[In(C₇H₃NO₄)(H₂O)₄]+ in aqueous media, pentagonal bipyramidal, singlet, ligand bound by 2 carboxyl O and 1 ring N; ligand, in any protonation state: dipicolinate / ωB97M-V/SMD//B3LYP-D4 with no outer waters / HOMO energy: -10.213 eV / LUMO energy (may be a diffuse state): -0.062 eV / continuum solvation energy: -450.7 kJ/mol / dipole moment (about the center of mass): 14.71 D